Simulation summary

splitting of GeH<sub>2</sub>(OH)-SiH<sub>3</sub> (model cluster for SiGe) at its Ge–Si bond by the HF<sub>2</sub>⁻ anion together with the NH<sub>4</sub>⁺ cation in aqueous medium, 3 extra explicit H2O, [preassociated etchant] = 1 M, associative alternative to the lowest-energy path found
functional: LC-ωPBE-D3(BJ)/SMD//B3LYP-D4
remark: this method missed its lab check; rough, as a constrained structure stands in for a saddle; ωB97M-V's barriers for Ge and SiGe are far above those from measured etch rates
Gibbs energy barrier at 25 °C (largest rise from the reactants or any minimum reached first): 162.3 kJ/mol